DFT results

pristine iridium (111) substrate, surface Ir atom (bonded to 9 Ir, and to Si of the adsorbate; 0.1 Å above the adsorbate-free surface's top heavy atom; one of 2 alike) beside reacted SiH2 (split into SiH (on Ir) and H (on Ir)), coverage 0.98 per nm² by r2SCAN+rVV10 (remark: other products may be lower) -> shortest bond length Ir-Ir 2.65 Å, longest bond length Ir-Ir 2.86 Å, bond length Ir-Si (to the adsorbate) 2.30 Å